Relaxed structures from a DFT study of Y on Ga's site at the threading screw (c-type) dislocation in GaN (P63mc)

They can include metastable forms and reference structures, such as a clean host or a free molecule. Learned potentials proposed many of the starting structures, and made any amorphous part.

The defect in the dipole's cell (Ga335N336Y, charge -2), relaxed in r2SCAN:
672
Lattice="17.5781 -19.2567 2.5678 20.6375 19.2567 -2.5087 0 0 10.3674" pbc="T T T"
N 16.966 10.527 -1.355
N 15.381 13.295 -1.429
N 23.311 10.564 -1.297
N 24.895 13.338 -1.288
N 20.142 10.543 -1.249
N 18.555 13.3 -1.212
N 21.727 13.32 -1.168
N 20.126 16.077 -0.971
N 23.297 16.094 -0.997
Ga 13.747 8.698 -0.931
Ga 26.5 8.757 -0.862
Ga 15.344 11.455 -0.826
Ga 15.34 5.948 -0.662
Ga 16.938 8.7 -0.693
Ga 23.323 8.729 -0.655
Ga 24.918 11.487 -0.723
Ga 24.906 5.99 -0.649
Ga 20.133 8.712 -0.597
Ga 18.536 11.452 -0.633
Ga 21.729 11.468 -0.599
Ga 16.936 14.204 -0.607
Ga 18.537 5.96 -0.507
Ga 21.727 5.974 -0.5
Ga 20.127 14.21 -0.477
Ga 23.319 14.225 -0.512
N 4.258 3.24 -0.253
Ga 16.949 3.211 -0.324
Ga 20.138 3.222 -0.27
Ga 23.311 3.238 -0.326
Ga 18.518 16.956 -0.274
Ga 21.702 16.964 -0.237
Ga 12.197 0.462 0.023
Ga 15.385 0.467 -0.004
Ga 18.569 0.469 0.009
Ga 21.743 0.48 0.019
Ga 24.894 0.511 -0.007
N 7.497 3.228 0.058
N 33.021 3.309 0.05
N 9.263 0.389 0.236
Ga 2.642 2.286 0.229
Ga 17.009 -2.284 0.328
Ga 23.386 -2.264 0.375
Y 31.239 1.936 0.385
Ga 5.83 2.284 0.353
Ga 34.536 2.27 0.377
Ga 13.827 -2.282 0.488
N 9.049 5.945 0.498
N 31.215 5.963 0.518
Ga 26.568 -2.232 0.583
N 10.616 8.696 0.684
Ga 24.982 -5.016 0.767
N 8.95 -3.141 0.784
N 10.737 3.211 0.806
N 29.396 3.285 0.82
N 29.65 8.744 0.763
N 7.43 -5.915 0.93
Ga 12.245 -5.021 0.918
Ga 10.636 -2.243 0.945
Ga 9.049 2.383 0.872
Ga 7.39 5.03 0.871
Ga 32.891 5.034 0.871
N 12.217 5.939 0.966
N 28.028 6.017 0.988
N 13.789 8.688 1.025
Ga 28.153 -4.998 1.149
N 31.38 -3.159 1.077
Ga 8.982 7.776 1.142
N 26.466 8.756 1.092
N 15.39 11.428 1.127
Ga 10.65 -7.765 1.158
N 24.892 11.507 1.232
N 5.817 -3.16 1.319
N 15.367 5.914 1.295
N 24.881 5.967 1.304
N 16.961 8.678 1.261
N 23.304 8.725 1.299
N 18.557 11.445 1.318
N 16.99 14.192 1.341
Ga 29.74 -7.786 1.419
Ga 9.064 -4.981 1.373
N 13.796 3.134 1.438
N 26.425 3.184 1.391
Ga 10.579 5.022 1.387
Ga 29.672 5.04 1.417
N 18.545 5.928 1.448
N 20.135 8.698 1.355
N 21.724 11.477 1.354
N 23.31 14.255 1.442
Ga 7.474 -7.762 1.514
N 34.536 -3.18 1.47
Ga 29.742 -2.171 1.458
N 21.719 5.946 1.454
Ga 12.16 7.784 1.526
N 20.144 14.23 1.475
Ga 31.329 -5.019 1.634
N 16.966 3.162 1.633
N 23.305 3.184 1.631
Ga 28.098 7.832 1.587
Ga 13.754 10.533 1.624
N 7.165 -0.37 1.667
N 32.862 -0.323 1.74
N 28.23 0.391 1.689
N 20.141 3.176 1.686
Ga 26.515 10.579 1.735
N 18.562 16.989 1.677
N 21.721 17.001 1.716
Ga 5.875 -5.027 1.791
N 1.029 -0.411 1.842
N 4.168 -0.39 1.804
Ga 15.343 7.779 1.83
Ga 15.368 13.253 1.802
Ga 7.398 -2.252 1.894
N 36.075 -0.415 1.886
Ga 28.095 2.344 1.915
Ga 13.748 5.025 1.865
Ga 26.515 5.063 1.851
Ga 24.923 7.815 1.869
Ga 16.948 10.522 1.875
Ga 23.331 10.561 1.933
Ga 24.926 13.323 1.941
N 29.569 -0.226 1.961
N 12.251 0.289 1.978
N 15.412 0.394 1.952
N 18.586 0.416 1.965
N 21.77 0.423 1.976
N 24.97 0.414 1.957
Ga 18.541 7.786 1.994
Ga 21.736 7.801 2.009
Ga 20.142 10.538 1.982
Ga 18.551 13.271 2.016
Ga 32.906 -2.263 2.067
Ga 12.227 2.218 2.055
Ga 16.946 5.039 2.097
Ga 23.332 5.058 2.102
Ga 21.734 13.3 2.061
N 18.637 -16.021 2.245
Ga 4.248 -2.279 2.187
N 2.625 2.351 2.185
Ga 20.141 5.048 2.169
Ga 23.322 16.058 2.232
N 15.467 -16.024 2.294
N 17.016 -2.336 2.283
N 20.206 -2.327 2.262
N 23.407 -2.326 2.334
Ga 8.806 0.344 2.311
Ga 15.378 2.287 2.319
Ga 24.921 2.316 2.307
N 34.46 2.348 2.346
N 5.807 2.379 2.303
Ga 20.129 16.04 2.26
N 13.838 -2.36 2.44
Ga 18.56 2.298 2.402
Ga 21.743 2.307 2.406
N 17.008 -13.284 2.507
N 20.214 -13.284 2.51
N 18.614 -5.069 2.487
N 21.809 -5.065 2.529
N 18.609 -10.546 2.609
N 17.014 -7.806 2.636
N 20.212 -7.807 2.617
N 15.42 -5.077 2.592
N 26.639 -2.35 2.563
Ga 34.474 0.449 2.64
Ga 2.598 0.461 2.584
Ga 5.716 0.473 2.585
Ga 37.649 0.452 2.65
N 23.424 -13.292 2.689
N 13.812 -13.248 2.666
N 15.411 -10.535 2.694
N 21.813 -10.548 2.682
N 23.41 -7.805 2.748
N 25.005 -5.057 2.722
Ga 17.006 -0.454 2.704
Ga 20.186 -0.446 2.706
Ga 23.378 -0.434 2.729
Ga 26.593 -0.43 2.734
Ga 31.409 0.573 2.744
Ga 17.044 -16.98 2.793
N 13.813 -7.81 2.808
Ga 13.846 -0.459 2.757
N 8.964 2.27 2.829
N 31.171 2.456 2.799
N 7.42 5.057 2.824
N 32.845 5.122 2.823
N 25.012 -10.558 2.909
N 12.197 -10.529 2.932
N 12.234 -5.086 2.871
N 10.682 -2.419 2.905
N 26.596 -7.813 3.018
Ga 18.618 -3.2 2.981
Ga 21.806 -3.19 3.011
Ga 4.199 3.21 2.975
Ga 15.412 -14.229 3.125
Ga 18.605 -14.223 3.059
Ga 21.79 -14.222 3.146
N 10.609 -7.762 3.115
N 28.192 -5.091 3.105
Ga 15.445 -3.209 3.073
Ga 10.717 -0.534 3.111
N 9.028 7.761 3.1
Ga 17.013 -11.473 3.242
Ga 20.198 -11.468 3.24
Ga 17.03 -5.959 3.209
Ga 20.21 -5.952 3.182
Ga 25.004 -3.167 3.172
Ga 32.851 3.23 3.216
Ga 18.613 -8.713 3.26
Ga 21.795 -8.709 3.32
Ga 23.391 -5.944 3.301
N 9.012 -4.986 3.334
Ga 7.374 3.177 3.271
N 10.624 4.967 3.349
Ga 13.832 -11.457 3.403
Ga 23.38 -11.471 3.399
Ga 15.432 -8.714 3.352
N 29.783 -7.811 3.376
Ga 13.854 -5.973 3.394
Ga 12.304 -3.239 3.372
N 29.9 -2.515 3.391
N 29.625 5.056 3.368
Ga 24.971 -8.717 3.527
N 7.431 -7.746 3.471
N 12.201 7.745 3.484
N 28.06 7.816 3.54
Ga 12.236 -8.705 3.587
Ga 26.554 -5.961 3.582
N 31.415 -5.1 3.581
N 13.789 10.515 3.58
Ga 10.643 -11.476 3.706
Ga 10.656 -5.932 3.74
N 5.846 -4.976 3.749
Ga 28.18 -3.254 3.654
Ga 8.976 5.923 3.722
Ga 31.285 5.957 3.742
N 26.485 10.575 3.688
N 13.793 4.981 3.822
N 26.457 5.049 3.805
N 15.375 7.755 3.786
N 24.893 7.806 3.823
N 16.969 10.519 3.828
N 15.387 13.276 3.754
Ga 9.062 -8.691 3.922
Ga 28.149 -8.716 3.85
N 7.432 -2.169 3.853
N 27.983 2.28 3.866
N 18.553 7.77 3.947
Ga 10.57 8.696 3.911
N 20.149 10.534 3.934
N 23.316 10.56 3.886
N 24.899 13.331 3.896
Ga 29.75 -5.97 3.994
Ga 9.08 -3.164 3.989
N 33.022 -2.312 4.001
Ga 29.705 -0.731 4.036
N 12.239 2.176 3.999
Ga 10.562 3.135 3.999
Ga 29.703 3.199 3.977
N 21.727 7.787 3.961
Ga 29.701 8.724 3.993
N 18.572 13.277 3.967
N 21.732 13.315 4.015
N 4.259 -2.232 4.142
N 16.964 5.007 4.052
N 20.138 5.023 4.122
N 23.304 5.037 4.055
Ga 7.478 -5.927 4.158
Ga 12.151 5.929 4.194
Ga 28.107 5.977 4.203
N 20.133 16.071 4.214
N 23.301 16.091 4.187
Ga 31.394 -3.295 4.317
N 15.38 2.245 4.273
N 24.875 2.283 4.258
Ga 13.748 8.694 4.254
Ga 26.518 8.733 4.32
N 18.556 2.263 4.356
N 21.725 2.273 4.36
Ga 15.346 11.442 4.359
Ga 5.896 -3.175 4.544
N 2.65 0.501 4.536
N 5.852 0.535 4.517
Ga 15.342 5.945 4.522
Ga 24.926 5.984 4.534
Ga 16.941 8.694 4.491
Ga 23.33 8.724 4.529
Ga 18.544 11.438 4.55
Ga 24.924 11.478 4.461
N 31.324 0.197 4.555
N 34.507 0.486 4.589
N 37.684 0.492 4.602
Ga 26.519 3.256 4.614
Ga 20.139 8.705 4.586
Ga 21.733 11.464 4.584
Ga 16.955 14.169 4.572
Ga 34.54 -3.257 4.689
N 13.776 -0.508 4.713
N 16.976 -0.491 4.659
N 20.155 -0.484 4.659
N 23.309 -0.482 4.681
N 26.39 -0.492 4.689
Ga 13.741 3.198 4.66
Ga 18.541 5.958 4.677
Ga 21.735 5.971 4.684
Ga 20.132 14.204 4.705
Ga 23.323 14.221 4.671
N 17.015 -16.916 4.753
N 18.599 -3.226 4.936
Ga 7.505 -0.404 4.905
Ga 28.012 0.516 4.9
N 4.25 3.239 4.932
Ga 16.952 3.21 4.86
Ga 20.144 3.221 4.915
Ga 23.329 3.24 4.859
Ga 18.518 16.95 4.899
Ga 21.706 16.963 4.944
N 18.605 -14.175 5.015
N 15.393 -3.23 5.029
N 21.802 -3.225 4.968
Ga 32.947 -0.58 5.049
Ga 4.256 -0.449 5.038
N 15.404 -14.178 5.085
N 21.8 -14.168 5.1
N 20.211 -5.965 5.136
N 25.01 -3.224 5.132
Ga 1.054 -0.461 5.071
Ga 36.082 -0.47 5.116
N 10.465 -0.404 5.091
N 17.006 -11.44 5.197
N 20.207 -11.439 5.194
N 18.609 -8.703 5.213
N 17.007 -5.964 5.164
Ga 12.197 0.461 5.207
Ga 15.385 0.466 5.18
Ga 18.569 0.469 5.193
Ga 21.741 0.481 5.203
Ga 24.886 0.511 5.178
N 7.494 3.228 5.242
N 32.842 3.251 5.169
N 15.407 -8.697 5.306
N 21.812 -8.707 5.274
N 23.415 -5.968 5.258
N 12.168 -3.203 5.336
N 23.407 -11.453 5.353
N 13.807 -11.427 5.359
N 13.797 -5.958 5.35
N 9.263 0.39 5.419
Ga 2.629 2.287 5.412
Ga 15.41 -16.063 5.54
Ga 18.598 -16.053 5.477
N 12.199 -8.692 5.543
N 25.01 -8.726 5.484
N 26.611 -5.973 5.541
Ga 17.009 -2.284 5.512
Ga 20.197 -2.279 5.49
Ga 5.824 2.285 5.537
N 28.233 -3.201 5.611
Ga 23.386 -2.263 5.559
Ga 34.439 2.27 5.563
Ga 17.004 -13.306 5.735
Ga 20.188 -13.299 5.74
N 10.602 -11.445 5.664
N 10.592 -5.928 5.699
Ga 18.613 -5.034 5.717
Ga 13.827 -2.283 5.672
N 9.048 5.944 5.682
N 31.224 5.981 5.698
Ga 18.603 -10.547 5.84
N 28.194 -8.738 5.808
Ga 20.203 -7.788 5.847
Ga 15.427 -5.038 5.822
Ga 21.799 -5.029 5.758
Ga 26.569 -2.237 5.768
Ga 31.385 2.043 5.79
Ga 13.828 -13.295 5.898
Ga 23.372 -13.305 5.915
Ga 15.423 -10.544 5.926
Ga 21.789 -10.545 5.911
N 9.019 -8.688 5.878
Ga 17.019 -7.79 5.868
Ga 24.981 -5.018 5.95
N 10.615 8.694 5.867
N 29.652 8.739 5.949
Ga 13.833 -7.79 6.038
Ga 23.389 -7.787 5.976
N 29.79 -5.971 5.951
N 8.95 -3.142 5.968
N 10.736 3.211 5.99
N 29.702 3.165 5.955
Ga 32.859 5.007 6.047
Ga 24.974 -10.558 6.137
N 7.432 -5.919 6.114
Ga 12.245 -5.022 6.103
Ga 10.635 -2.243 6.129
Ga 9.047 2.384 6.056
Ga 7.389 5.029 6.054
N 28.06 5.966 6.148
Ga 12.235 -10.543 6.156
Ga 26.564 -7.79 6.247
N 31.392 -3.195 6.25
N 12.218 5.938 6.15
N 13.789 8.685 6.209
Ga 10.65 -7.768 6.342
Ga 28.148 -5.011 6.334
Ga 8.981 7.775 6.326
N 26.479 8.737 6.273
N 15.392 11.419 6.312
N 16.963 8.673 6.445
N 24.898 11.498 6.414
N 5.818 -3.162 6.502
N 15.368 5.912 6.479
N 24.904 5.953 6.489
N 20.14 8.691 6.539
N 23.312 8.717 6.482
N 18.564 11.432 6.503
N 21.729 11.471 6.537
N 17.006 14.16 6.524
Ga 29.739 -7.795 6.604
Ga 9.064 -4.983 6.557
N 34.569 -3.242 6.639
Ga 29.736 -2.226 6.643
N 13.797 3.133 6.622
N 26.53 3.17 6.566
Ga 10.579 5.021 6.571
Ga 29.719 4.996 6.554
N 18.549 5.925 6.632
N 21.729 5.94 6.638
N 23.315 14.25 6.625
Ga 7.477 -7.768 6.698
Ga 12.16 7.783 6.71
N 20.15 14.221 6.659
Ga 31.331 -5.041 6.816
N 16.97 3.161 6.817
N 23.339 3.18 6.814
Ga 28.111 7.798 6.759
Ga 13.754 10.53 6.808
N 7.166 -0.371 6.85
N 28.193 0.35 6.866
N 20.153 3.175 6.87
Ga 26.521 10.567 6.915
N 18.572 16.973 6.856
N 21.728 16.996 6.899
Ga 5.877 -5.03 6.974
N 33.004 -0.512 6.962
N 1.037 -0.411 7.025
N 4.17 -0.391 6.987
Ga 13.748 5.024 7.049
Ga 26.542 5.047 7.041
Ga 15.344 7.777 7.014
Ga 15.372 13.245 6.984
Ga 7.399 -2.253 7.077
N 36.101 -0.417 7.07
N 15.413 0.393 7.136
N 18.587 0.416 7.149
N 24.965 0.414 7.139
Ga 28.221 2.293 7.08
Ga 24.932 7.806 7.052
Ga 16.951 10.516 7.059
Ga 23.336 10.555 7.116
Ga 24.93 13.318 7.124
N 29.458 -0.334 7.172
N 12.251 0.288 7.162
N 21.77 0.423 7.16
Ga 12.228 2.218 7.238
Ga 18.544 7.783 7.178
Ga 21.741 7.796 7.192
Ga 20.147 10.53 7.166
Ga 18.562 13.254 7.202
Ga 21.74 13.295 7.244
Ga 32.948 -2.355 7.271
Ga 16.948 5.038 7.281
Ga 23.344 5.054 7.285
N 18.615 -16.023 7.433
Ga 4.25 -2.28 7.37
N 20.206 -2.327 7.446
N 2.619 2.352 7.368
Ga 20.147 5.046 7.353
Ga 20.14 16.032 7.44
Ga 23.327 16.054 7.414
N 15.406 -16.028 7.497
N 17.016 -2.336 7.466
N 23.406 -2.324 7.518
Ga 8.806 0.344 7.494
Ga 15.38 2.286 7.503
Ga 24.971 2.315 7.48
N 5.804 2.379 7.486
N 34.386 2.352 7.533
N 13.838 -2.36 7.623
Ga 31.367 0.698 7.644
Ga 18.566 2.298 7.585
Ga 21.761 2.307 7.587
N 16.999 -13.288 7.691
N 20.21 -13.286 7.694
N 18.613 -5.07 7.671
N 21.808 -5.065 7.713
N 26.636 -2.35 7.748
N 18.606 -10.549 7.793
N 17.011 -7.809 7.821
N 20.21 -7.808 7.8
N 15.42 -5.078 7.775
Ga 34.469 0.425 7.807
Ga 37.658 0.45 7.833
Ga 2.602 0.461 7.767
Ga 5.717 0.473 7.769
N 13.791 -13.278 7.854
N 23.422 -13.294 7.873
N 15.404 -10.545 7.879
N 21.812 -10.549 7.866
N 23.409 -7.806 7.931
N 25.003 -5.059 7.906
Ga 13.846 -0.459 7.941
Ga 17.007 -0.453 7.888
Ga 20.186 -0.445 7.89
Ga 23.377 -0.43 7.914
Ga 26.582 -0.426 7.915
Ga 17.01 -16.977 7.981
N 13.813 -7.811 7.991
N 8.963 2.27 8.012
N 7.419 5.058 8.008
N 32.816 5.131 7.999
N 25.01 -10.56 8.093
N 12.196 -10.529 8.113
N 12.234 -5.087 8.055
N 10.682 -2.42 8.088
Ga 18.599 -14.224 8.244
N 26.593 -7.817 8.202
Ga 18.618 -3.201 8.164
Ga 21.805 -3.19 8.195
Ga 4.197 3.21 8.157
Ga 15.405 -14.231 8.318
Ga 21.787 -14.223 8.33
N 10.609 -7.765 8.299
N 28.184 -5.099 8.291
Ga 15.445 -3.21 8.257
Ga 10.717 -0.534 8.294
N 9.028 7.763 8.284
Ga 17.01 -11.476 8.427
Ga 20.196 -11.469 8.424
Ga 18.611 -8.715 8.444
Ga 17.028 -5.961 8.393
Ga 20.209 -5.953 8.365
Ga 25.003 -3.168 8.353
Ga 15.429 -8.72 8.536
Ga 21.794 -8.71 8.503
Ga 23.39 -5.944 8.485
N 9.012 -4.988 8.518
Ga 7.373 3.178 8.454
Ga 32.771 3.268 8.495
N 10.623 4.968 8.533
N 29.535 5.171 8.507
Ga 13.822 -11.471 8.587
Ga 23.379 -11.472 8.583
N 29.782 -7.816 8.56
Ga 13.854 -5.974 8.578
Ga 12.304 -3.24 8.556
N 29.898 -2.571 8.568
N 31 2.589 8.604
Ga 24.969 -8.719 8.711
N 7.432 -7.749 8.654
N 12.201 7.747 8.668
N 28.035 7.857 8.714
Ga 12.237 -8.706 8.771
Ga 26.549 -5.966 8.767
N 31.418 -5.12 8.766
Ga 28.174 -3.26 8.843
N 13.789 10.522 8.764
Ga 10.646 -11.471 8.899
Ga 10.656 -5.933 8.923
N 5.848 -4.978 8.932
Ga 8.975 5.924 8.906
Ga 31.245 5.957 8.926
N 26.477 10.59 8.869
Ga 28.147 -8.719 9.034
N 7.433 -2.17 9.036
N 27.898 2.258 9.023
N 13.792 4.982 9.006
N 26.439 5.054 8.999
N 15.373 7.758 8.969
N 24.885 7.811 9.007
Ga 9.061 -8.695 9.106
Ga 29.729 -0.747 9.125
N 18.55 7.774 9.131
N 21.721 7.791 9.145
Ga 10.57 8.699 9.095
Ga 29.748 -5.974 9.176
Ga 9.081 -3.165 9.172
N 33.051 -2.417 9.21
N 12.239 2.176 9.183
Ga 10.561 3.136 9.182
N 16.962 5.008 9.235
N 23.292 5.037 9.238
Ga 29.692 8.734 9.174
Ga 7.478 -5.93 9.341
N 4.262 -2.234 9.325
Ga 29.447 3.41 9.264
N 20.132 5.024 9.306
N 24.842 2.275 9.43
Ga 12.15 5.93 9.377
Ga 28.052 6.046 9.404
Ga 31.385 -3.314 9.507
N 31.401 0.041 9.454
N 15.379 2.245 9.456
N 18.551 2.262 9.538
N 21.713 2.271 9.54
Ga 5.898 -3.177 9.727
N 2.656 0.5 9.72
N 5.855 0.534 9.701
N 16.976 -0.491 9.842
N 20.156 -0.484 9.844
N 34.526 0.463 9.773
N 37.695 0.485 9.788
Ga 13.74 3.199 9.844
Ga 26.468 3.249 9.803
N 16.998 -16.916 9.937
Ga 34.573 -3.301 9.884
N 13.776 -0.507 9.896
N 23.314 -0.482 9.867
N 26.411 -0.487 9.879
N 18.599 -3.226 10.119
Ga 32.965 -0.643 10.094
Ga 7.507 -0.405 10.089
Ga 28.046 0.505 10.081
N 18.599 -14.174 10.198
N 15.394 -3.23 10.213
N 21.802 -3.225 10.151
Ga 4.261 -0.451 10.221
N 15.391 -14.178 10.273
N 21.798 -14.168 10.283
N 17.007 -5.964 10.347
N 20.211 -5.965 10.32
N 25.012 -3.223 10.315
Ga 1.063 -0.467 10.254
Ga 36.097 -0.487 10.291
N 10.465 -0.404 10.274
N 17.003 -11.443 10.381
N 20.206 -11.44 10.377
N 18.609 -8.704 10.397
N 23.416 -5.967 10.442
N 23.407 -11.453 10.537
N 13.801 -11.426 10.539
N 15.406 -8.698 10.489
N 21.812 -8.707 10.458
N 13.798 -5.958 10.534
N 12.169 -3.202 10.519
Ga 15.375 -16.071 10.709
Ga 18.589 -16.053 10.658
N 12.198 -8.691 10.728
N 25.012 -8.724 10.668
N 26.614 -5.966 10.726
Ga 20.198 -2.279 10.674
N 28.242 -3.178 10.807
Ga 16.996 -13.31 10.92
Ga 20.185 -13.299 10.923
N 10.596 -11.436 10.856
N 10.592 -5.926 10.882
Ga 18.613 -5.034 10.901
Ga 21.799 -5.029 10.942
Ga 18.601 -10.548 11.023
N 28.196 -8.733 10.992
Ga 20.203 -7.789 11.03
Ga 15.428 -5.038 11.006
Ga 13.811 -13.295 11.08
Ga 23.371 -13.305 11.099
Ga 15.419 -10.545 11.108
Ga 21.788 -10.545 11.095
N 9.016 -8.68 11.062
Ga 17.018 -7.791 11.051
N 29.793 -5.959 11.135
Ga 13.832 -7.79 11.222
Ga 23.389 -7.787 11.16
Ga 24.975 -10.556 11.321
Ga 12.232 -10.542 11.343
Ga 26.566 -7.785 11.431
